Computed values

crystal & space group & case & theory & remark & result \\
\hline
Sc$_3$O$_4$Br & P4/mmm & in the unit cell of Lu$_3$O$_4$Br & GGA-PBEsol & - & elastic tensor component C$_{11}$ 171.4 GPa; elastic tensor component C$_{12}$ 58.37 GPa; elastic tensor component C$_{13}$ -1.74 GPa; elastic tensor component C$_{33}$ 65.94 GPa; elastic tensor component C$_{44}$ -26.42 GPa \\
Sr$_3$In$_3$Ge$_2$NbO$_{14}$ & P321 & - & MACE-MPA-0 (machine-learned potential) & - & elastic tensor component C$_{11}$ 90.66 GPa; elastic tensor component C$_{12}$ 85.71 GPa; elastic tensor component C$_{13}$ 54.14 GPa; elastic tensor component C$_{33}$ 161.5 GPa; elastic tensor component C$_{44}$ -1.10 GPa \\
V$_2$PdLi & P4/mmm & - & PET-OMat-S (machine-learned potential) & doubtful: the cell is unstable against strain in DFT & elastic tensor component C$_{11}$ 112.7 GPa; elastic tensor component C$_{12}$ 169.5 GPa; elastic tensor component C$_{13}$ 96.16 GPa; elastic tensor component C$_{33}$ 178.3 GPa; elastic tensor component C$_{44}$ 60.05 GPa \\
Au$_2$Ga & P6$_3$/mmc & - & SevenNet-l3i5 (machine-learned potential) & doubtful: it relaxed to a cell whose proportions differ from the given one's by over 8% & elastic tensor component C$_{11}$ 134.9 GPa; elastic tensor component C$_{12}$ 140.0 GPa; elastic tensor component C$_{13}$ 89.55 GPa; elastic tensor component C$_{33}$ 98.35 GPa; elastic tensor component C$_{44}$ -3.21 GPa \\
In$_6$Ag$_2$Ga & P-3m1 & - & PET-MAD-S 1.6 (machine-learned potential) & - & elastic tensor component C$_{11}$ 53.49 GPa; elastic tensor component C$_{12}$ 61.10 GPa; elastic tensor component C$_{13}$ 40.04 GPa; elastic tensor component C$_{33}$ 52.64 GPa; elastic tensor component C$_{44}$ 7.67 GPa \\
NaInGa$_4$Se$_8$ & P-42m & in the unit cell of CuInGa$_4$Se$_8$ & PET-OMAD-S (machine-learned potential) & - & elastic tensor component C$_{11}$ 71.63 GPa; elastic tensor component C$_{12}$ 50.26 GPa; elastic tensor component C$_{13}$ 29.32 GPa; elastic tensor component C$_{33}$ 25.66 GPa; elastic tensor component C$_{44}$ -0.55 GPa \\
NaTaF$_6$ & P4$_2$/mcm & - & GGA-PBEsol & - & elastic tensor component C$_{11}$ 45.97 GPa; elastic tensor component C$_{12}$ 17.02 GPa; elastic tensor component C$_{13}$ 14.78 GPa; elastic tensor component C$_{33}$ 38.15 GPa; elastic tensor component C$_{44}$ -1.34 GPa \\
PtNi$_2$CuTi$_4$ & P4mm & in the unit cell of PtNi$_2$CuAl$_4$ & MACE-MPA-0 (machine-learned potential) & - & elastic tensor component C$_{11}$ 217.0 GPa; elastic tensor component C$_{12}$ 256.9 GPa; elastic tensor component C$_{13}$ 258.2 GPa; elastic tensor component C$_{33}$ 261.1 GPa; elastic tensor component C$_{44}$ 89.81 GPa \\
Pd$_2$Co$_3$In$_3$ & P-62m & - & MACE-MPA-0 (machine-learned potential) & - & elastic tensor component C$_{11}$ 93.44 GPa; elastic tensor component C$_{12}$ 143.6 GPa; elastic tensor component C$_{13}$ 90.15 GPa; elastic tensor component C$_{33}$ 113.0 GPa; elastic tensor component C$_{44}$ 36.78 GPa \\
Y$_2$Cu$_4$Bi$_5$ & I4/mmm & - & PET-OMAD-S (machine-learned potential) & - & elastic tensor component C$_{11}$ 106.3 GPa; elastic tensor component C$_{12}$ 50.34 GPa; elastic tensor component C$_{13}$ 56.90 GPa; elastic tensor component C$_{33}$ 86.38 GPa; elastic tensor component C$_{44}$ -4.33 GPa \\
Hf$_7$Mo & P4/mmm & - & SevenNet-0 (machine-learned potential) & - & elastic tensor component C$_{11}$ 129.5 GPa; elastic tensor component C$_{12}$ 110.2 GPa; elastic tensor component C$_{13}$ 95.98 GPa; elastic tensor component C$_{33}$ 86.47 GPa; elastic tensor component C$_{44}$ 0.02 GPa \\
PdNi$_6$Au$_2$In$_3$ & P3m1 & - & PET-OMat-S (machine-learned potential) & - & elastic tensor component C$_{11}$ 211.0 GPa; elastic tensor component C$_{12}$ 121.5 GPa; elastic tensor component C$_{13}$ 92.60 GPa; elastic tensor component C$_{33}$ 152.3 GPa; elastic tensor component C$_{44}$ 7.67 GPa \\
MgTaIr$_2$ & P4/mmm & - & PBEsol+SOC & doubtful: the cell is unstable against strain in DFT & elastic tensor component C$_{11}$ 144.3 GPa; elastic tensor component C$_{12}$ 296.8 GPa; elastic tensor component C$_{13}$ 138.5 GPa; elastic tensor component C$_{33}$ 281.1 GPa; elastic tensor component C$_{44}$ 93.06 GPa \\
Cr2BiTe6 & P-31m & - & SevenNet-l3i5 (machine-learned potential) & doubtful: it relaxed to a cell whose proportions differ from the given one's by over 8% & elastic tensor component C$_{11}$ 34.35 GPa; elastic tensor component C$_{12}$ 15.16 GPa; elastic tensor component C$_{13}$ 13.38 GPa; elastic tensor component C$_{33}$ 14.99 GPa; elastic tensor component C$_{44}$ 0.17 GPa \\
HfTiN$_2$O & I4mm & - & SevenNet-0+D3(BJ) (machine-learned potential) & - & elastic tensor component C$_{11}$ 144.9 GPa; elastic tensor component C$_{12}$ 146.8 GPa; elastic tensor component C$_{13}$ 111.9 GPa; elastic tensor component C$_{33}$ 210.4 GPa; elastic tensor component C$_{44}$ 7.76 GPa \\
CoNi$_2$In & P4/mmm & - & PET-OMat-S (machine-learned potential) & - & elastic tensor component C$_{11}$ 134.7 GPa; elastic tensor component C$_{12}$ 156.1 GPa; elastic tensor component C$_{13}$ 126.5 GPa; elastic tensor component C$_{33}$ 179.4 GPa; elastic tensor component C$_{44}$ 77.41 GPa \\
Au6Cd & R-3 & - & PET-MAD-S 1.6 (machine-learned potential) & - & elastic tensor component C$_{11}$ 133.9 GPa; elastic tensor component C$_{12}$ 87.98 GPa; elastic tensor component C$_{13}$ 72.38 GPa; elastic tensor component C$_{33}$ 154.6 GPa; elastic tensor component C$_{44}$ 7.17 GPa \\
WMo7 & Fm-3m & - & r²SCAN & doubtful: the cell is unstable against strain in DFT & elastic tensor component C$_{11}$ 80.11 GPa; elastic tensor component C$_{12}$ 346.2 GPa; elastic tensor component C$_{44}$ -49.93 GPa \\
CsBr$_3$ & R-3m & - & WC & doubtful: it relaxed to a cell whose proportions differ from the given one's by over 8% & elastic tensor component C$_{11}$ 13.17 GPa; elastic tensor component C$_{12}$ 10.98 GPa; elastic tensor component C$_{13}$ 7.93 GPa; elastic tensor component C$_{33}$ 10.02 GPa; elastic tensor component C$_{44}$ -1.16 GPa \\
ZrRuFeSi & F-43m & - & SevenNet-0 (machine-learned potential) & - & elastic tensor component C$_{11}$ 229.1 GPa; elastic tensor component C$_{12}$ 163.0 GPa; elastic tensor component C$_{44}$ -10.91 GPa \\
Cs$_2$La$_2$OSe$_3$ & P3m1 & - & r²SCAN & doubtful: the cell is unstable against strain in DFT & elastic tensor component C$_{11}$ -173.8 GPa; elastic tensor component C$_{12}$ 273.3 GPa; elastic tensor component C$_{13}$ 21.11 GPa; elastic tensor component C$_{33}$ 68.25 GPa; elastic tensor component C$_{44}$ 14.03 GPa \\
MnFeHfGe$_2$ & I-4m2 & - & GGA-PBEsol & - & elastic tensor component C$_{11}$ 228.0 GPa; elastic tensor component C$_{12}$ 148.5 GPa; elastic tensor component C$_{13}$ 130.7 GPa; elastic tensor component C$_{33}$ 241.8 GPa; elastic tensor component C$_{44}$ 72.41 GPa; ν (Hill average) 0.331 \\
NbMo$_2$Ni & R-3m & - & PET-OMat-S (machine-learned potential) & - & elastic tensor component C$_{11}$ 178.4 GPa; elastic tensor component C$_{12}$ 311.1 GPa; elastic tensor component C$_{13}$ 104.4 GPa; elastic tensor component C$_{33}$ 361.4 GPa; elastic tensor component C$_{44}$ -25.70 GPa \\
NaClF & I4/mmm & - & PBEsol+D3 & doubtful: the cell is unstable against strain in DFT & elastic tensor component C$_{11}$ 70.73 GPa; elastic tensor component C$_{12}$ 10.38 GPa; elastic tensor component C$_{13}$ 13.94 GPa; elastic tensor component C$_{33}$ 95.87 GPa; elastic tensor component C$_{44}$ -5.75 GPa \\